Calculated properties

We ran DFT (PBEsol) on hexagonal AlHf4C3 (space group P63/mmc) and found that its density of states within about 0.4 eV of the Fermi energy is 0.220 states/eV per atom. When orthorhombic Sn3GaRh4Ca2 (space group C222) is calculated with rMS-RPBEl, the density of states within about 0.4 eV of the Fermi energy is 0.478 states/eV per atom. When a Nb dopant on a Ti site (next to 1 Rh, 1 Ta and 9 Ti) in triclinic RhTa2Ti8 (space group P-1) (1/24 substitution) is calculated with HSE03, the density of states within about 0.4 eV of the Fermi energy is 0.951 states/eV per atom. When orthorhombic Sc5Sb4S (space group Immm) is calculated with DFT (PBEsol), the density of states within about 0.4 eV of the Fermi energy is 0.300 states/eV per atom. When monoclinic NiIrSe4 (space group C2/m) is calculated with r2SCAN+D3(BJ), the density of states within about 0.4 eV of the Fermi energy is 0.410 states/eV per atom. We ran SOGGA on a neutral Zn antisite on the Ti site (site 2 of 4) in tetragonal In2ZnTi9 (space group P4/mmm) (24-atom supercell) and found that its density of states within about 0.4 eV of the Fermi energy is 1.283 states/eV per atom. When a neutral H interstitial defect in tetragonal GaAu4Ba2Ge3 (space group P-4m2) (30-atom supercell) is calculated with r2SCAN meta-GGA (remark: doubtful: the average over energy may be far from the value at the Fermi level itself, and can even change the other way), the density of states within about 0.4 eV of the Fermi energy is 0.422 states/eV per atom. When tetragonal BiGaIn6 (space group P4/mmm) is calculated with DFT (PBEsol), the density of states within about 0.4 eV of the Fermi energy is 0.457 states/eV per atom. We ran DFT (PBEsol) on a neutral C antisite on the N site (site 1 of 5) in trigonal NbTi5CN5 (space group P3m1) (48-atom supercell) (remark: doubtful: the k-mesh, or the interpolation on it, may be too coarse) and found that its density of states within about 0.4 eV of the Fermi energy is 0.358 states/eV per atom. When a neutral C interstitial defect in monoclinic Mo2WTaN4 (space group C2) (24-atom supercell) is calculated with rev-vdW-DF2, the density of states within about 0.4 eV of the Fermi energy is 0.408 states/eV per atom. We ran HSE06 hybrid DFT on a neutral Si antisite on the Ti site (next to 8 Si and 4 Ti) in monoclinic V2Ti3ZrSi6 (space group Pm) (24-atom supercell) and found that its density of states within about 0.4 eV of the Fermi energy is 0.470 states/eV per atom. We ran HSE06 hybrid DFT on tetragonal Ir2SrSi2 (space group I4/mmm) and found that its density of states within about 0.4 eV of the Fermi energy is 0.221 states/eV per atom.